First-principles data

* NaCdF3 (Pm-3m): r²SCAN heat of formation -2.48 eV/atom